- (001)-oriented Bi₄Ni₃ surface (C2/m, monoclinic), 5.5 Å thick film: DFT (PBE) surface energy γ 0.20 J/m²